Task: estimate the MEAM (force field) result for FeNi [#15].
Answer: energy relative to the Pmmn ordering -11.50 meV atom⁻¹

Q: What does DFT (PBE) give for rhombohedral perovskite AlBiO3?
A: The calculated Eg (direct) is 3.013 eV.

Task: estimate the optB88-vdW result for zinc-blende Si0.5Ge0.5.
Answer: calculated Eg (direct) 1.138 eV

Task: estimate the DFT (LDA) result for B2Te5 [#87].
Answer: elastic Debye temperature θD 233.5 K

Task: estimate the DFT (LDA) result for HfN [#194] (remark: doubtful: it includes the strain energy of another functional's geometry).
Answer: total energy with respect to the NaCl-type structure 32.46 meV atom⁻¹

Task: estimate the SevenNet-l3i5 (machine-learned potential) result for ordered Sn0.5Si0.5O2 [#216].
Answer: atomic volume 22.8 Å^3/atom

Task: estimate the r2SCAN+rVV10 result for TiSiC2 [#156] (biaxial ε∥ = -0.75%, (0001) plane).
Answer: calculated Eg 1.21 eV

Q: What does SevenNet-0 (machine-learned potential) give for Nb2ZrHfO8 [#21]?
A: The frequency of the lowest Γ-point optical mode (negative values denote imaginary frequencies) is 51.14 cm⁻¹.